Computed values

PBEsol + Boltzmann transport with a constant relaxation time gives zirconium monotelluride in No. 187 (r2SCAN structure) (remark: the same calculation in r2SCAN missed its lab check on Hall coefficients for a constant mean free path; its Fermi surface is small, so slight doping could change this greatly; a component's sign depends on the scattering that is assumed) a weak-field ordinary Hall coefficient at 295 K with the magnetic field along the a axis of 560 ×10⁻¹⁰ m³/C, an ordinary part of the weak-field Hall coefficient at 295 K for H//c (RH < 0 if electron-like) of 200 ×10⁻¹⁰ m³/C and an orientationally averaged weak-field ordinary Hall coefficient at 295 K of 440 ×10⁻¹⁰ m³/C. LAK + Boltzmann transport with a constant relaxation time predicts that the yttrium rhodium silicide Y₄Rh₉Si₅ in No. 166 (r2SCAN structure) (remark: the same calculation in r2SCAN missed its lab check on Hall coefficients for a constant mean free path; so anisotropic that a polycrystal's value can lie far from the mean) has a weak-field ordinary Hall coefficient at 295 K with the magnetic field along the a axis of 3.93 ×10⁻¹⁰ m³/C, an ordinary part of the weak-field Hall coefficient at 295 K for H//c (RH < 0 if electron-like) of 8.19 ×10⁻¹⁰ m³/C and an orientationally averaged weak-field ordinary Hall coefficient at 295 K of 5.35 ×10⁻¹⁰ m³/C. HSE06 + Boltzmann transport with a constant relaxation time predicts that the barium nickel boride BaNi₁₂B₆ in No. 166 (r2SCAN structure) (remark: the same calculation in r2SCAN missed its lab check on Hall coefficients for a constant mean free path; a component's sign depends on the scattering that is assumed) has a weak-field ordinary Hall coefficient at 295 K with the magnetic field along the a axis of -2.04 ×10⁻¹⁰ m³/C, an ordinary part of the weak-field Hall coefficient at 295 K for H//c (RH < 0 if electron-like) of 0.018 ×10⁻¹⁰ m³/C and an orientationally averaged weak-field ordinary Hall coefficient at 295 K of -1.36 ×10⁻¹⁰ m³/C. PBEsol + Boltzmann transport with a constant mean free path predicts that Lu₂Pt intermetallic in No. 62 (r2SCAN structure, axes b < a < c) (remark: the same calculation in r2SCAN missed its lab check; a component's sign depends on the scattering that is assumed; so anisotropic that a polycrystal's value can lie far from the mean) has a weak-field ordinary Hall coefficient at 295 K with the magnetic field along the a axis of -0.561 ×10⁻¹⁰ m³/C, a normal Hall coefficient at 295 K (low field along b, negative for n-type conduction) of -0.459 ×10⁻¹⁰ m³/C, an ordinary part of the weak-field Hall coefficient at 295 K for H//c (RH < 0 if electron-like) of 0.389 ×10⁻¹⁰ m³/C and an orientationally averaged weak-field ordinary Hall coefficient at 295 K of -0.210 ×10⁻¹⁰ m³/C. PBEsol + Boltzmann transport with a constant relaxation time gives alpha-ThSi2-type LaGe2 in I41/amd (r2SCAN structure) (remark: the same calculation in r2SCAN missed its lab check on Hall coefficients for a constant mean free path) a weak-field ordinary Hall coefficient at 295 K with the magnetic field along the a axis of -2.57 ×10⁻¹⁰ m³/C, an ordinary part of the weak-field Hall coefficient at 295 K for H//c (RH < 0 if electron-like) of -9.64 ×10⁻¹⁰ m³/C and an orientationally averaged weak-field ordinary Hall coefficient at 295 K of -4.93 ×10⁻¹⁰ m³/C. PBEsol + Boltzmann transport with a constant relaxation time gives Pt5TlP in P4/mmm (r2SCAN structure) (remark: the same calculation in r2SCAN missed its lab check on Hall coefficients for a constant mean free path; a component's sign depends on the scattering that is assumed) a weak-field ordinary Hall coefficient at 295 K with the magnetic field along the a axis of 6.33 ×10⁻¹⁰ m³/C, an ordinary part of the weak-field Hall coefficient at 295 K for H//c (RH < 0 if electron-like) of 10.2 ×10⁻¹⁰ m³/C and an orientationally averaged weak-field ordinary Hall coefficient at 295 K of 7.60 ×10⁻¹⁰ m³/C. r²SCAN + spin-orbit coupling + Boltzmann transport with a constant mean free path gives the cesium copper selenide CsCu₄Se₃ in No. 123 (r2SCAN structure) (remark: the same calculation in r2SCAN missed its lab check; so anisotropic that a polycrystal's value can lie far from the mean) a weak-field ordinary Hall coefficient at 295 K with the magnetic field along the a axis of 11.0 ×10⁻¹⁰ m³/C, an ordinary part of the weak-field Hall coefficient at 295 K for H//c (RH < 0 if electron-like) of 8.48 ×10⁻¹⁰ m³/C and an orientationally averaged weak-field ordinary Hall coefficient at 295 K of 10.2 ×10⁻¹⁰ m³/C. HSE06 + Boltzmann transport with a constant mean free path predicts that the lithium copper germanide LiCu₂Ge in No. 225 (r2SCAN structure) (remark: the same calculation in r2SCAN missed its lab check) has an ordinary RH (295 K, B → 0) of 1.63 ×10⁻¹⁰ m³/C. LAK + Boltzmann transport with a constant mean free path predicts that the lutetium silicide Lu₅Si₃ in No. 193 (r2SCAN structure) (remark: the same calculation in r2SCAN missed its lab check) has a weak-field ordinary Hall coefficient at 295 K with the magnetic field along the a axis of -5.34 ×10⁻¹⁰ m³/C, an ordinary part of the weak-field Hall coefficient at 295 K for H//c (RH < 0 if electron-like) of -23.0 ×10⁻¹⁰ m³/C and an orientationally averaged weak-field ordinary Hall coefficient at 295 K of -11.2 ×10⁻¹⁰ m³/C. r²SCAN + Boltzmann transport with a constant relaxation time gives the strontium nickel silicide SrNiSi₃ in No. 107 (r2SCAN structure) (remark: this method missed its lab check on Hall coefficients for a constant mean free path) a weak-field ordinary Hall coefficient at 295 K with the magnetic field along the a axis of 2.16 ×10⁻¹⁰ m³/C, an ordinary part of the weak-field Hall coefficient at 295 K for H//c (RH < 0 if electron-like) of 2.50 ×10⁻¹⁰ m³/C and an orientationally averaged weak-field ordinary Hall coefficient at 295 K of 2.27 ×10⁻¹⁰ m³/C. HSE06 + Boltzmann transport with a constant mean free path predicts that the yttrium germanide Y₅Ge₄ in No. 64 (r2SCAN structure, axes b < c < a) (remark: the same calculation in r2SCAN missed its lab check; so anisotropic that a polycrystal's value can lie far from the mean) has a weak-field ordinary Hall coefficient at 295 K with the magnetic field along the a axis of 13.3 ×10⁻¹⁰ m³/C, a normal Hall coefficient at 295 K (low field along b, negative for n-type conduction) of 5.95 ×10⁻¹⁰ m³/C, an ordinary part of the weak-field Hall coefficient at 295 K for H//c (RH < 0 if electron-like) of 0.588 ×10⁻¹⁰ m³/C and an orientationally averaged weak-field ordinary Hall coefficient at 295 K of 6.60 ×10⁻¹⁰ m³/C. r²SCAN + Boltzmann transport with a constant relaxation time predicts that Au₃Zn intermetallic in No. 64 (r2SCAN structure, axes c < b < a) (remark: this method missed its lab check on Hall coefficients for a constant mean free path) has a weak-field ordinary Hall coefficient at 295 K with the magnetic field along the a axis of 0.788 ×10⁻¹⁰ m³/C, a normal Hall coefficient at 295 K (low field along b, negative for n-type conduction) of 5.01 ×10⁻¹⁰ m³/C, an ordinary part of the weak-field Hall coefficient at 295 K for H//c (RH < 0 if electron-like) of 3.26 ×10⁻¹⁰ m³/C and an orientationally averaged weak-field ordinary Hall coefficient at 295 K of 3.02 ×10⁻¹⁰ m³/C. LAK + Boltzmann transport with a constant relaxation time predicts that fluorite-type nickel disilicide (r2SCAN structure) (remark: the same calculation in r2SCAN missed its lab check on Hall coefficients for a constant mean free path; the mean Hall coefficient's sign depends on the scattering that is assumed) has an ordinary RH (295 K, B → 0) of 4.16 ×10⁻¹⁰ m³/C. PBEsol + Boltzmann transport with a constant mean free path predicts that SrBi₃ intermetallic in No. 221 (r2SCAN structure) (remark: the same calculation in r2SCAN missed its lab check; without dispersion, so weakly bound layers or chains may lie too far apart) has an ordinary RH (295 K, B → 0) of 1.46 ×10⁻¹⁰ m³/C. LAK + Boltzmann transport with a constant mean free path gives Zr₂Al intermetallic in No. 140 (r2SCAN structure) (remark: the same calculation in r2SCAN missed its lab check) a weak-field ordinary Hall coefficient at 295 K with the magnetic field along the a axis of -0.033 ×10⁻¹⁰ m³/C, an ordinary part of the weak-field Hall coefficient at 295 K for H//c (RH < 0 if electron-like) of 3.11 ×10⁻¹⁰ m³/C and an orientationally averaged weak-field ordinary Hall coefficient at 295 K of 1.01 ×10⁻¹⁰ m³/C. r²SCAN + Boltzmann transport with a constant relaxation time predicts that C15 NbBe₂ (r2SCAN structure) (remark: this method missed its lab check on Hall coefficients for a constant mean free path) has an ordinary RH (295 K, B → 0) of 3.14 ×10⁻¹⁰ m³/C. PBEsol + Boltzmann transport with a constant mean free path gives NaHg₂ intermetallic in No. 191 (r2SCAN structure) (remark: the same calculation in r2SCAN missed its lab check; the lattice has imaginary phonons at 295 K in one or more functionals; a component's sign depends on the scattering that is assumed) a weak-field ordinary Hall coefficient at 295 K with the magnetic field along the a axis of -0.654 ×10⁻¹⁰ m³/C, an ordinary part of the weak-field Hall coefficient at 295 K for H//c (RH < 0 if electron-like) of 0.660 ×10⁻¹⁰ m³/C and an orientationally averaged weak-field ordinary Hall coefficient at 295 K of -0.216 ×10⁻¹⁰ m³/C. r²SCAN + Boltzmann transport with a constant relaxation time predicts that the yttrium cobalt boride YCo₂B₂ in No. 139 (r2SCAN structure) (remark: this method missed its lab check on Hall coefficients for a constant mean free path) has a weak-field ordinary Hall coefficient at 295 K with the magnetic field along the a axis of 2.01 ×10⁻¹⁰ m³/C, an ordinary part of the weak-field Hall coefficient at 295 K for H//c (RH < 0 if electron-like) of 2.42 ×10⁻¹⁰ m³/C and an orientationally averaged weak-field ordinary Hall coefficient at 295 K of 2.15 ×10⁻¹⁰ m³/C. PBEsol + Boltzmann transport with electron-phonon scattering predicts that LiIrAl₂ intermetallic in No. 225 (remark: the same calculation in r2SCAN missed its lab check on Hall coefficients for a constant mean free path) has an ordinary RH (295 K, B → 0) of 0.881 ×10⁻¹⁰ m³/C and a Hall mobility limited by electron-phonon scattering at T = 295 K of 9.3 cm²/(V s). r²SCAN + Boltzmann transport with a constant mean free path predicts that ditungsten nitride in No. 141 (r2SCAN structure) (remark: this method missed its lab check; the lattice has imaginary phonons at 295 K in one or more functionals) has a weak-field ordinary Hall coefficient at 295 K with the magnetic field along the a axis of -2.19 ×10⁻¹⁰ m³/C, an ordinary part of the weak-field Hall coefficient at 295 K for H//c (RH < 0 if electron-like) of -1.40 ×10⁻¹⁰ m³/C and an orientationally averaged weak-field ordinary Hall coefficient at 295 K of -1.93 ×10⁻¹⁰ m³/C. r²SCAN + Boltzmann transport with electron-phonon scattering predicts that La2CCl in R-3m (remark: this method missed its lab check on Hall coefficients for a constant mean free path; so anisotropic that a polycrystal's value can lie far from the mean) has a weak-field ordinary Hall coefficient at 295 K with the magnetic field along the a axis of -5.00 ×10⁻¹⁰ m³/C, an ordinary part of the weak-field Hall coefficient at 295 K for H//c (RH < 0 if electron-like) of -4.25 ×10⁻¹⁰ m³/C, an orientationally averaged weak-field ordinary Hall coefficient at 295 K of -4.75 ×10⁻¹⁰ m³/C and a μ_Hall (295 K, e-ph scattering only, from direction-averaged quantities) of 10 cm²/(V s). r²SCAN + spin-orbit coupling + Boltzmann transport with a constant relaxation time predicts that the barium palladium silicide BaPdSi₃ in No. 107 (r2SCAN structure) (remark: the same calculation in r2SCAN missed its lab check on Hall coefficients for a constant mean free path) has a weak-field ordinary Hall coefficient at 295 K with the magnetic field along the a axis of 2.12 ×10⁻¹⁰ m³/C, an ordinary part of the weak-field Hall coefficient at 295 K for H//c (RH < 0 if electron-like) of 2.89 ×10⁻¹⁰ m³/C and an orientationally averaged weak-field ordinary Hall coefficient at 295 K of 2.37 ×10⁻¹⁰ m³/C. PBEsol + Boltzmann transport with a constant relaxation time gives cubic CuIr₂S₄ (r2SCAN structure) (remark: the same calculation in r2SCAN missed its lab check on Hall coefficients for a constant mean free path; the mean Hall coefficient's sign depends on the scattering that is assumed) an ordinary RH (295 K, B → 0) of -0.224 ×10⁻¹⁰ m³/C. PBEsol + Boltzmann transport with a constant mean free path gives TlSr₂CaCu₂O₇ in No. 123 (r2SCAN structure) (remark: the same calculation in r2SCAN missed its lab check; a component's sign depends on the scattering that is assumed; so anisotropic that a polycrystal's value can lie far from the mean) a weak-field ordinary Hall coefficient at 295 K with the magnetic field along the a axis of -9.33 ×10⁻¹⁰ m³/C, an ordinary part of the weak-field Hall coefficient at 295 K for H//c (RH < 0 if electron-like) of 0.126 ×10⁻¹⁰ m³/C and an orientationally averaged weak-field ordinary Hall coefficient at 295 K of -6.18 ×10⁻¹⁰ m³/C. r²SCAN + Boltzmann transport with a constant mean free path gives KAu₄In₂ intermetallic in No. 140 (r2SCAN structure) (remark: this method missed its lab check; the bands' parts of the mean Hall coefficient nearly cancel, so unequal scattering could change even its sign; so anisotropic that a polycrystal's value can lie far from the mean) a weak-field ordinary Hall coefficient at 295 K with the magnetic field along the a axis of -1.85 ×10⁻¹⁰ m³/C, an ordinary part of the weak-field Hall coefficient at 295 K for H//c (RH < 0 if electron-like) of 4.60 ×10⁻¹⁰ m³/C and an orientationally averaged weak-field ordinary Hall coefficient at 295 K of 0.303 ×10⁻¹⁰ m³/C. PBEsol + Boltzmann transport with a constant relaxation time predicts that thallium in No. 225 (r2SCAN structure) (remark: the same calculation in r2SCAN missed its lab check on Hall coefficients for a constant mean free path; the lattice has imaginary phonons at 295 K in one or more functionals) has an ordinary RH (295 K, B → 0) of 0.098 ×10⁻¹⁰ m³/C. r²SCAN + spin-orbit coupling + Boltzmann transport with a constant relaxation time gives Mg₂Ir₅GeB₂ in No. 127 (r2SCAN structure) (remark: the same calculation in r2SCAN missed its lab check on Hall coefficients for a constant mean free path; a component's sign depends on the scattering that is assumed; so anisotropic that a polycrystal's value can lie far from the mean) a weak-field ordinary Hall coefficient at 295 K with the magnetic field along the a axis of 3.11 ×10⁻¹⁰ m³/C, an ordinary part of the weak-field Hall coefficient at 295 K for H//c (RH < 0 if electron-like) of 12.8 ×10⁻¹⁰ m³/C and an orientationally averaged weak-field ordinary Hall coefficient at 295 K of 6.33 ×10⁻¹⁰ m³/C. HSE06 + Boltzmann transport with a constant mean free path gives NaSn2As2 in R-3m (r2SCAN structure) (remark: the same calculation in r2SCAN missed its lab check; without dispersion, so weakly bound layers or chains may lie too far apart; the mean Hall coefficient's sign depends on the scattering that is assumed; so anisotropic that a polycrystal's value can lie far from the mean) a weak-field ordinary Hall coefficient at 295 K with the magnetic field along the a axis of 7.90 ×10⁻¹⁰ m³/C, an ordinary part of the weak-field Hall coefficient at 295 K for H//c (RH < 0 if electron-like) of 2.55 ×10⁻¹⁰ m³/C and an orientationally averaged weak-field ordinary Hall coefficient at 295 K of 6.12 ×10⁻¹⁰ m³/C. r²SCAN + Boltzmann transport with a constant mean free path predicts that NbPS in No. 71 (r2SCAN structure, axes a < b < c) (remark: this method missed its lab check; so anisotropic that a polycrystal's value can lie far from the mean) has a weak-field ordinary Hall coefficient at 295 K with the magnetic field along the a axis of 1.74 ×10⁻¹⁰ m³/C, a normal Hall coefficient at 295 K (low field along b, negative for n-type conduction) of -13.7 ×10⁻¹⁰ m³/C, an ordinary part of the weak-field Hall coefficient at 295 K for H//c (RH < 0 if electron-like) of -2.25 ×10⁻¹⁰ m³/C and an orientationally averaged weak-field ordinary Hall coefficient at 295 K of -4.75 ×10⁻¹⁰ m³/C. r²SCAN + spin-orbit coupling + Boltzmann transport with a constant mean free path predicts that CsCl-type TiRh (r2SCAN structure) (remark: the same calculation in r2SCAN missed its lab check; the lattice has imaginary phonons at 295 K in one or more functionals) has an ordinary RH (295 K, B → 0) of -0.927 ×10⁻¹⁰ m³/C. PBEsol + Boltzmann transport with a constant relaxation time predicts that Li2MgIn in Fm-3m (r2SCAN structure) (remark: the same calculation in r2SCAN missed its lab check on Hall coefficients for a constant mean free path) has an ordinary RH (295 K, B → 0) of 0.725 ×10⁻¹⁰ m³/C. HSE06 + Boltzmann transport with a constant mean free path gives the potassium rhodium phosphide KRh₂P₂ in No. 139 (r2SCAN structure) (remark: the same calculation in r2SCAN missed its lab check; a component's sign depends on the scattering that is assumed; so anisotropic that a polycrystal's value can lie far from the mean) a weak-field ordinary Hall coefficient at 295 K with the magnetic field along the a axis of -5.15 ×10⁻¹⁰ m³/C, an ordinary part of the weak-field Hall coefficient at 295 K for H//c (RH < 0 if electron-like) of -7.90 ×10⁻¹⁰ m³/C and an orientationally averaged weak-field ordinary Hall coefficient at 295 K of -6.07 ×10⁻¹⁰ m³/C.